We ran PBEsol ΔSCF on r2SCAN+rVV10 geometries on a surface Co atom (bonded to 7 Si, and to O of the adsorbate; 0.5 Å below the adsorbate-free surface's top heavy atom; one of 2 alike) beside intact adsorbed O3 on uncovered (111) face of CoSi2 with a terminal silicon–cobalt–silicon trilayer (coverage 0.91 per nm²) (remark: its lab check passed, but had no case like this; at best metastable, as a reacted form is lower) and found that its binding energy offset of the cobalt 2p3/2 photoemission peak from the substrate's own peak is -0.21 eV. We ran r2SCAN ΔSCF on r2SCAN+rVV10 geometries on a surface Co atom (bonded to 12 Co; 1.9 Å below the surface's top heavy atom; one of 16 alike) of clean Co(0001) (remark: about the mean of a spin-split line) and found that its binding energy offset of the cobalt 2p3/2 photoemission peak from the substrate's own peak is 0.06 eV, its initial-state contribution to the Co 2p3/2 core-level shift relative to the substrate peak is 0.04 eV and its Co 2p3/2 final-state shift vs. the substrate line is 0.02 eV.